DFT results

Task: estimate the HSE result for trigonal Mg₄Cd₂S₅Se (P3m1, #156) (+1.5% shear, axes [11-20] and [0001]).
Answer: calculated smallest direct gap 2.283 eV, hole mass (harmonic mean over directions) 0.499 m_e, energy relative to the unstrained cell 0.295 meV/atom and shear stress 0.257 GPa

Q: What does LDA give for monoclinic SnIBr₂ (C2/m, #12) ((001) biaxial strain, ε = -2%)?
A: The calculated smallest direct gap is 1.217 eV.

Q: What does HSE06+D3 give for monoclinic C₅H₈Te₃ (C2/c, #15) (under an applied pressure of 2 GPa)?
A: The calculated smallest direct gap is 1.319 eV and the hole mass (harmonic mean over directions) is 0.980 m_e.

Q: What does HSE give for trigonal Fe₂MgSr₃O₉ (P-3m1, #164) (fixed Ba₃MgFe₂O₉ cell)?
A: The calculated smallest direct gap is 1.349 eV and the largest spin moment on one atom is 2.892 μB.

Task: estimate the SCAN result for rhombohedral CB₄Cl₆O (R3m, #160) (under an applied pressure of 2 GPa).
Answer: calculated smallest direct gap 4.476 eV

Q: What does HSE06+D3(BJ) give for monoclinic C₄Cl₂F₆Te (C2/c, #15)?
A: The calculated smallest direct gap is 4.227 eV and the hole mass (harmonic mean over directions) is 2.345 m_e.

Q: What does DD-r2SCANH give for orthorhombic TiCaSrO₄ (Cmcm, #63)?
A: The calculated smallest direct gap is 4.068 eV.

Task: estimate the HSE result for orthorhombic Cd₂PbSTe₂ (Imm2, #44) ((001) biaxial strain, ε = +1.5%).
Answer: calculated smallest direct gap 1.881 eV, energy relative to the unstrained cell 1.316 meV/atom and mean in-plane stress, positive in tension 0.447 GPa